With GFN1-xTB (tight binding), we obtain for ordered Sn₀.₃Ge₀.₇ (space group R3m) (+1.5% biaxial strain parallel to (0001)) an atomic volume of 27.2 A^3/atom.

With DFT (LDA), we obtain for manganese disulfide (space group Pa3̄) ((001)-layered antiferromagnetic order) an atomic volume of 13.2 A^3/atom.

With DFT-r2SCAN, we obtain for ordered Hf₀.₂₅Zr₀.₇₅O₂ (space group P4̄m2) an atomic volume of 11.2 A^3/atom.

With DFT-PBE, we obtain for ordered Mg₀.₂₅Cd₀.₇₅O (space group P4̄3m) an atomic volume of 15.7 A^3/atom.